{"compound": "corundum-type indium oxide", "system": "(0001)-oriented surface, 9.7 Å thick", "expt.": "In2O3 (Ia-3): ionisation energy = 8.15 eV", "method": "DFT-LDA", "ionization energy [eV]": 7.2}
{"compound": "La2Ir2I", "space_group": "P6_3/mmc, #194", "system": "neutral iodine monovacancy (V_I), cell size N_atoms = 30", "method": "GGA-PBE", "average nearest-neighbor outward relaxation at the defect site [Å]": -0.022, "greatest distance moved by any host atom [Å]": 0.036}